Calculated properties

At the LAK on r2SCAN geometries level, an In atom (neighbours O at 2.08, 2.09, 2.21, 2.23, 2.29 and 2.56 Å; nearest metal Zn at 2.84 Å; 5.76 Å from the defect) at an O vacancy (charge +1; the missing O was bonded to 1 In, 1 Ga and 1 Zn; nearest metals In at 2.3 Å, Zn at 2.6 Å, Zn at 2.8 Å, Ga at 2.9 Å and In at 3.1 Å) in underdense amorphous InGaZnO4 of density 5.24 g/cm³ (remark: a learned potential made the glass; it may ionize in a larger cell; this form is never the stable one in HSE06) shows a s-orbital spin population in the atom's PAW sphere of 0.002 electrons, a p spin population ρ_p inside the atom's PAW sphere of 0.000 electrons and a d spin density integrated over the atom's PAW sphere of 0.000 electrons.